Calculated properties

FeCo2Ge2 (space group P-6m2)
functional: DFT-r2SCAN
density ρ: 7.89 g/cm^3
cohesive energy Ec: 4.31 eV/atom
total DOS at the Fermi energy: 0.725 per eV per atom

CsCeCuSe3 (space group Cmcm)
functional: DFT-r2SCAN
density ρ: 5.27 g/cm^3
cohesive energy Ec: 4.20 eV/atom

RbNi3AlO8 (space group R3m)
functional: r²SCAN+rVV10
density ρ: 3.84 g/cm^3
ΔE vs. competing phases: 9 meV/atom
cohesive energy Ec: 4.82 eV/atom

FeVO3(OH) (space group Pmn2_1)
functional: r²SCAN+U
density ρ: 4.17 g/cm^3
ΔE vs. competing phases: 41 meV/atom

SiClF3 (space group Cmc2_1)
functional: r²SCAN+D4
density ρ: 2.26 g/cm^3
ΔE vs. competing phases: 8 meV/atom

Na4CoO3 (space group Cc)
functional: DFT-r2SCAN
density ρ: 2.66 g/cm^3
ΔE vs. competing phases: 87 meV/atom
cohesive energy Ec: 3.49 eV/atom

Ca3IrN3 (space group Cmcm)
functional: DFT-PBE
density ρ: 5.32 g/cm^3
ΔE vs. competing phases: -4 meV/atom
cohesive energy Ec: 4.80 eV/atom
total DOS at the Fermi energy: 0.50 per eV per atom

GdBi2AuO6 (space group P2/m)
functional: DFT-r2SCAN
density ρ: 9.57 g/cm^3
ΔE vs. competing phases: -14 meV/atom
cohesive energy Ec: 4.58 eV/atom

MoSeS (space group R-3m)
functional: r²SCAN+D4
density ρ: 5.89 g/cm^3
ΔE vs. competing phases: 11 meV/atom

Na2Ru(OH)6 (space group P-1)
functional: r²SCAN+rVV10
density ρ: 3.21 g/cm^3
ΔE vs. competing phases: 4 meV/atom
cohesive energy Ec: 3.95 eV/atom

CsAg2F7 (space group C2/c)
functional: DFT-r2SCAN
density ρ: 4.51 g/cm^3
ΔE vs. competing phases: 18 meV/atom
cohesive energy Ec: 2.87 eV/atom

Y3AlC3 (space group Pmma)
functional: r²SCAN+rVV10
density ρ: 4.39 g/cm^3
ΔE vs. competing phases: -10 meV/atom
cohesive energy Ec: 6.23 eV/atom
total DOS at the Fermi energy: 0.29 per eV per atom